Crystal  Space group  Case  Functional  Remark  Electron affinity [eV]
(010) Ga2In3P3Sb2 surface  Cm, no. 8  6.3 Å thick  r2SCAN  -  4.60
(010) AuLaS2 surface  C2/m, no. 12  4.6 Å thick  r2SCAN  -  3.14
Bi2SSe2  R3m  sheet, 1 layer  LDA  doubtful  5.56
Sb4STe5  Cm  sheet, 1 layer  r2SCAN+D4  doubtful  4.15